First-principles data

N at the Σ11 symmetric tilt grain boundary of bcc Mo with boundary plane (113) and tilt axis [1$\bar{1}$0], one solute atom per 0.99 nm² | RPBE (remark: the same calculation in r2SCAN missed its lab check) | lowest segregation energy, referenced to an interstitial site in bulk Mo (negative values favour segregation) -2.27 eV